First-principles data

## hexagonal GaAl5N6 in P-6m2, no. 187
HSE results
theoretical smallest direct gap: 4.069 eV

## tetragonal ordered In0.5Ga0.5As in P-4m2, no. 115, lattice fixed to that of InGaP2
DFT-LDA results
theoretical smallest direct gap: 0.452 eV
measured: unstrained In0.5Ga0.5As (alloy, F-43m): band gap 0.75 eV